We ran HSE06 hybrid DFT on RbTlCu₂I₄ (No. 23) and found that its computed band gap is 3.83 eV.